Simulation summary

- an isolated pair of neutral O and Hf atoms, lowest electronic state found, relative to the separate atoms: scalar-relativistic LDA (remark: not checked against measurements; lacks spin-orbit coupling, which matters here) interatomic potential at 0.8 Å 138.5 eV, interatomic potential at 0.9 Å 76.43 eV, interatomic potential at 1 Å 41.28 eV, interatomic potential at 1.1 Å 20.03 eV, interatomic potential at 1.2 Å 6.946 eV, interatomic potential at 1.3 Å -1.131 eV
- isolated system of one neutral neon atom and one neutral zinc atom, lowest electronic state found, relative to the separate atoms: scalar-relativistic ωB97M-V (remark: not checked against measurements) interatomic potential at 1 Å 48.20 eV, interatomic potential at 1.1 Å 29.52 eV, interatomic potential at 1.2 Å 18.37 eV, interatomic potential at 1.3 Å 11.69 eV, interatomic potential at 1.4 Å 7.633 eV, interatomic potential at 1.5 Å 5.124 eV
- isolated system of one neutral boron atom and one neutral indium atom, lowest electronic state found, relative to the separate atoms: scalar-relativistic r2SCAN (remark: not checked against measurements) interatomic potential at 0.125 Å 11138.5 eV, interatomic potential at 0.15 Å 8113.6 eV, interatomic potential at 0.2 Å 4794.3 eV, interatomic potential at 0.25 Å 3024.9 eV, interatomic potential at 0.3 Å 1987.6 eV, interatomic potential at 0.35 Å 1361.2 eV
- isolated system of one neutral nickel atom and one neutral ruthenium atom, lowest electronic state found, relative to the separate atoms: scalar-relativistic MP2 (remark: not checked against measurements) interatomic potential at 0.3 Å 7890.8 eV, interatomic potential at 0.35 Å 5301.5 eV, interatomic potential at 0.4 Å 3674.2 eV, interatomic potential at 0.45 Å 2622.0 eV, interatomic potential at 0.5 Å 1925.5 eV, interatomic potential at 0.6 Å 1022.7 eV
- an isolated pair of neutral Co and Ir atoms, lowest electronic state found, relative to the separate atoms: scalar-relativistic Hartree-Fock (remark: not checked against measurements; lacks spin-orbit coupling, which matters here) interatomic potential at 1.6 Å 11.43 eV, interatomic potential at 1.8 Å 4.630 eV, interatomic potential at 2 Å 1.542 eV
- isolated system of one neutral iron atom and one neutral cadmium atom, lowest electronic state found, relative to the separate atoms: scalar-relativistic MP2 (remark: not checked against measurements; less sure, as one determinant describes the pair poorly) interatomic potential at 0.5 Å 1984.0 eV, interatomic potential at 1.3 Å 39.65 eV, interatomic potential at 2.6 Å -0.035 eV
- isolated system of one neutral ruthenium atom and one neutral silver atom, lowest electronic state found, relative to the separate atoms: scalar-relativistic r2SCAN (remark: not checked against measurements) interatomic potential at 1.4 Å 35.54 eV, interatomic potential at 1.5 Å 22.99 eV, interatomic potential at 1.6 Å 14.80 eV, interatomic potential at 1.8 Å 5.286 eV, interatomic potential at 2 Å 0.971 eV, interatomic potential at 2.2 Å -0.830 eV
- isolated system of one neutral magnesium atom and one neutral germanium atom, lowest electronic state found, relative to the separate atoms: scalar-relativistic LDA (remark: not checked against measurements) interatomic potential at 1.1 Å 40.68 eV, interatomic potential at 1.2 Å 27.84 eV, interatomic potential at 1.3 Å 19.45 eV, interatomic potential at 1.4 Å 13.69 eV, interatomic potential at 1.5 Å 9.349 eV, interatomic potential at 1.6 Å 6.132 eV